HSE06 gives a C substitutional on Al in wurtzite aluminum nitride (#186) (charge 0, spin 1/2, about Cs symmetry, nucleus: Al with 4 N at 1.87 to 2.00 Å, 3.08 Å from the atom with the most spin, mean of 2 alike) (remark: the isotropic part lacks core polarization) a principal ²⁷Al hyperfine value (smallest in size) of 18.1 MHz, a principal ²⁷Al hyperfine value (middle in size) of 18.7 MHz and a principal ²⁷Al hyperfine value (largest in size) of 23.4 MHz.

HSE06 predicts that the N–N complex (N_O–N_O) in sapphire (aluminum oxide) (charge +1, spin 1/2, about C1 symmetry, nucleus: Al with 5 O at 1.85 to 1.97 Å and 1 N at 2.04 Å, 2.04 Å from the atom with the most spin) (remark: the isotropic part lacks core polarization) has a principal ²⁷Al hyperfine value (smallest in size) of -6.39 MHz, a principal ²⁷Al hyperfine value (middle in size) of -10.9 MHz and a principal ²⁷Al hyperfine value (largest in size) of -11.4 MHz.